Computed values

At the hybrid DFT (HSE06) level, an Au(Si) center in low quartz (O2Si) (charge -2, spin 1/2, about C1 symmetry, nucleus: O with 2 Si at 1.61 to 1.62 Å, 3.49 Å from the atom with the most spin) shows an isotropic ¹⁷O HFCC of -3.69 MHz, an axial component of the ¹⁷O hyperfine tensor, (A∥ − A_iso)/2 of -0.88 MHz, a C_Q(¹⁷O) of -5.44 MHz, an EFG asymmetry parameter η of 0.19, a Voronoi atomic spin population ρ of 0.012 electrons and a p-orbital spin population in the atom's PAW sphere of 0.003 electrons.

According to PBEsol on HSE06 geometries, the V(Hf)–Si(Hf) center in monoclinic HfO2 (charge -3, spin 1/2, about C1 symmetry, nucleus: O with 3 Hf at 2.05 to 2.15 Å, 2.56 Å from the atom with the most spin) has an isotropic ¹⁷O HFCC of -10.7 MHz, an axial component of the ¹⁷O hyperfine tensor, (A∥ − A_iso)/2 of -19.5 MHz, a C_Q(¹⁷O) of -1.65 MHz and a Voronoi atomic spin population ρ of 0.123 electrons.